The Ag-F pair (AgZn–FO) in zinc oxide (charge +1, spin 1/2, about Cs symmetry, nucleus: Ag with 3 O at 2.05 to 2.14 Å, part of the defect and with the most spin) was studied in HSE06 (remark: transition-metal guests' couplings missed their lab check; the orbital term is left out, and may be large), where its isotropic ¹⁰⁷Ag hyperfine coupling a equals 80.3 MHz and its axial ¹⁰⁷Ag hyperfine coupling b (A∥ = a + 2b) equals 28.0 MHz.